{"formula": "B2 ZnCu", "case": "(110) surface, 10.5 Å film", "xc": "LDA", "remark": "doubtful", "density of states N(E) averaged over approximately E_F ± 0.2 eV [states/eV per atom]": 0.270}
{"formula": "Cu", "sg": "Fm-3m", "case": "(001) surface, 19.6 Å film", "xc": "r2SCAN+rVV10", "density of states N(E) averaged over approximately E_F ± 0.2 eV [states/eV per atom]": 0.308}
{"formula": "NbAlN2", "sg": "R-3m, no. 166", "case": "(11-20) surface, 5.7 Å film", "xc": "PBE", "density of states N(E) averaged over approximately E_F ± 0.2 eV [states/eV per atom]": 0.442}
{"formula": "3R-NbS2", "sg": "R3m", "case": "sheet, 3 layers", "xc": "optB88-vdW", "density of states N(E) averaged over approximately E_F ± 0.2 eV [states/eV per atom]": 0.872}
{"formula": "Zr2NC", "sg": "R-3m, no. 166", "case": "(11-20) surface, 8.2 Å film", "xc": "PW91", "density of states N(E) averaged over approximately E_F ± 0.2 eV [states/eV per atom]": 0.273}
{"formula": "MnLaSi", "sg": "P4/nmm, no. 129", "case": "(100) surface, 8.0 Å film", "xc": "PBE", "density of states N(E) averaged over approximately E_F ± 0.2 eV [states/eV per atom]": 1.051, "spin polarisation of the electronic states near the Fermi level [%]": -15.78, "maximum site-projected spin moment [μB]": 2.138}
{"formula": "Zr", "sg": "Fm-3m, no. 225", "case": "(111) surface, 5.1 Å film", "xc": "PBEsol", "density of states N(E) averaged over approximately E_F ± 0.2 eV [states/eV per atom]": 1.913}
{"formula": "Mo5Nb", "sg": "P2/m, no. 10", "case": "(100) surface, 8.3 Å film", "xc": "r2SCAN", "density of states N(E) averaged over approximately E_F ± 0.2 eV [states/eV per atom]": 0.742}
{"formula": "NbScB2", "sg": "Pmn2_1, no. 31", "case": "(100) surface, 9.5 Å film", "xc": "PBE", "density of states N(E) averaged over approximately E_F ± 0.2 eV [states/eV per atom]": 0.584}
{"formula": "BeZrB", "case": "(11-20) film, about 8 Å thick (on the ordered crystal's own axes)", "xc": "LDA", "density of states N(E) averaged over approximately E_F ± 0.2 eV [states/eV per atom]": 0.495}
{"formula": "InLa3", "case": "thin (111)-oriented layer, about 9 Å thick, with Sn for the outermost In", "xc": "LDA", "density of states N(E) averaged over approximately E_F ± 0.2 eV [states/eV per atom]": 1.234}
{"formula": "ordered PtGe0.5Si0.5", "sg": "Pmc2_1, no. 26", "case": "(010) surface, 6.1 Å film", "xc": "AM05", "density of states N(E) averaged over approximately E_F ± 0.2 eV [states/eV per atom]": 0.557}
{"formula": "B2 CuY", "case": "(110) surface, 9.7 Å film", "xc": "PBE", "density of states N(E) averaged over approximately E_F ± 0.2 eV [states/eV per atom]": 0.827}
{"formula": "ordered W0.5Mo0.5Si2", "sg": "Cmmm, no. 65", "case": "(100) surface, 9.0 Å film", "xc": "PBE", "density of states N(E) averaged over approximately E_F ± 0.2 eV [states/eV per atom]": 0.428}
{"formula": "Pb2Si", "sg": "Imm2, no. 44", "case": "(010) surface, 13.9 Å film", "xc": "MS2", "remark": "doubtful: the cells may differ in a second way, such as a distortion that only some of them made, so their differences needn't come from the stated change", "density of states N(E) averaged over approximately E_F ± 0.2 eV [states/eV per atom]": 0.315}
{"formula": "NiSi", "sg": "Pmmn, no. 59", "case": "(010) surface, 8.1 Å film", "xc": "BLYP", "density of states N(E) averaged over approximately E_F ± 0.2 eV [states/eV per atom]": 0.330}
{"formula": "YScPb", "sg": "I4/mmm", "case": "(100) surface, 6.7 Å film", "xc": "PBE", "density of states N(E) averaged over approximately E_F ± 0.2 eV [states/eV per atom]": 1.550}
{"formula": "NiPtCo", "sg": "Imm2, no. 44", "xc": "PBE", "density of states N(E) averaged over approximately E_F ± 0.2 eV [states/eV per atom]": 0.939, "average Fermi velocity [10⁵ m/s]": 3.241, "spin polarisation of the electronic states near the Fermi level [%]": -61.08, "maximum site-projected spin moment [μB]": 1.830}
{"formula": "NiCoSi4", "sg": "R-3m, no. 166", "case": "(11-20) surface, 9.4 Å film", "xc": "PBEsol", "density of states N(E) averaged over approximately E_F ± 0.2 eV [states/eV per atom]": 0.392}
{"formula": "ZrHfN", "sg": "Pmn2_1, no. 31", "xc": "PBE", "density of states N(E) averaged over approximately E_F ± 0.2 eV [states/eV per atom]": 0.436}
{"formula": "MnTe2", "sg": "Pa-3", "case": "(001) surface, 12.6 Å film", "xc": "PBE", "density of states N(E) averaged over approximately E_F ± 0.2 eV [states/eV per atom]": 0.792, "spin polarisation of the electronic states near the Fermi level [%]": -61.76, "maximum site-projected spin moment [μB]": 3.198}
{"formula": "WSi2", "case": "thin (110)-oriented layer, about 11 Å thick, with Mo for the outermost W", "xc": "PBEsol", "density of states N(E) averaged over approximately E_F ± 0.2 eV [states/eV per atom]": 0.434}
{"formula": "CuScP2", "sg": "P4/nmm, no. 129", "case": "(100) surface, 5.4 Å film", "xc": "PBE", "density of states N(E) averaged over approximately E_F ± 0.2 eV [states/eV per atom]": 0.446}
{"formula": "CsCl-type LaHg", "sg": "Pm-3m", "case": "(110) surface, 11.1 Å film", "xc": "PBEsol", "density of states N(E) averaged over approximately E_F ± 0.2 eV [states/eV per atom]": 1.102}
{"formula": "RuWTa2", "sg": "P4/mmm, no. 123", "case": "(110) surface, 4.5 Å film", "xc": "WC", "density of states N(E) averaged over approximately E_F ± 0.2 eV [states/eV per atom]": 1.020}
{"formula": "Co2WVSi2", "sg": "Pmc2_1, no. 26", "case": "(010) surface, 20.4 Å film", "xc": "r2SCAN", "density of states N(E) averaged over approximately E_F ± 0.2 eV [states/eV per atom]": 0.783}
{"formula": "SnGeSe4", "sg": "P2/m", "xc": "LDA", "density of states N(E) averaged over approximately E_F ± 0.2 eV [states/eV per atom]": 0.213}
{"formula": "PdNi", "sg": "Pmmn", "xc": "vdW-DF-cx", "density of states N(E) averaged over approximately E_F ± 0.2 eV [states/eV per atom]": 1.661, "spin polarisation of the electronic states near the Fermi level [%]": -80.77, "maximum site-projected spin moment [μB]": 0.810}
{"formula": "ordered Zr0.5Ti0.5N", "sg": "R-3m, no. 166", "case": "(11-20) surface, 7.7 Å film", "xc": "LDA", "remark": "doubtful", "density of states N(E) averaged over approximately E_F ± 0.2 eV [states/eV per atom]": 0.483}
{"formula": "Zn2CuIrLu4", "sg": "R-3m, no. 166", "case": "(10-10) surface, 4.1 Å film", "xc": "r2SCAN", "density of states N(E) averaged over approximately E_F ± 0.2 eV [states/eV per atom]": 0.765}
{"formula": "AlRe2Y2Sb", "sg": "Amm2, no. 38", "case": "(010) surface, 4.2 Å film", "xc": "PBE", "density of states N(E) averaged over approximately E_F ± 0.2 eV [states/eV per atom]": 0.847}
{"formula": "SnCuAg2", "sg": "Pmn2_1, no. 31", "xc": "PBE+rVV10L", "density of states N(E) averaged over approximately E_F ± 0.2 eV [states/eV per atom]": 0.255}